Calculated properties

Calculations on SbSe2 (C2/m) (starting from the C2/m structure) with LDA yield a calculated smallest direct gap of 0.650 eV.